Within r2SCAN+rVV10, a freestanding (100)-oriented tetragonal Hf$_{0.5}$Zr$_{0.5}$O$_2$ (P42/nmc) thin film with a thickness of 7 cation layers (orientation given in the axes of a 3.6 × 3.6 × 5.2 Å cell, Hf planes alternating with Zr planes, both faces clean) (remark: not checked against measurements; the film left that phase as it relaxed, and what it became depends on the search) is found to have a cation layer 1–2 spacing (surface layer = 1, avg. of both sides) of 1.262 Å, a cation layer 2–3 spacing (surface layer = 1, avg. of both sides) of 2.215 Å and a cation layer 3–4 spacing (surface layer = 1, avg. of both sides) of 1.687 Å.

Within DFT-HSE06, the point defect V$_{\mathrm{Ge}}$ in Ge (charge-state-specific ground-state geometry) (remark: the spin is unsure) is found to have a Fermi level above E$_V$ at which the stable charge state changes between -1 and -2, for a hydrostatic volume change of -1.5% of 0.428 eV, a Fermi level above E$_V$ at which the stable charge state changes between -1 and -2, for a hydrostatic volume change of +1.5% of 0.462 eV, a charge transition level ε(-1/-2) relative to the VBM at +2% biaxial strain in the (001) plane, most favorable defect orientation of 0.228 eV, a defect level E(-1/-2) − E$_v$ in the most stable orientation, uniaxially stressed along [110] to -1% strain of 0.327 eV and a defect level E(-1/-2) − E$_v$ in the most stable orientation, uniaxially stressed along [110] to +1% strain of 0.367 eV.

the gas-phase dissociation AlMe2(vinyl)⁺ → AlMe2 + C2H3⁺ was studied in ωB97M-V//ωB97X-D3(BJ) (remark: not checked against measurements), where its dissociation energy at 0 K equals 3.63 eV.

The reaction aniline → NHPh* + H* (by N-H scission, on the surface's metal atoms) on W(110), with half a layer of O in threefold hollows (2×1) (1.13 nm² cell) was studied in rev-vdW-DF2//r2SCAN+rVV10 (remark: r2SCAN+rVV10 missed its lab check on barriers), where its activation barrier relative to the adsorbed state equals 1.09 eV and its apparent barrier (transition state vs. separated reactants) equals -0.09 eV.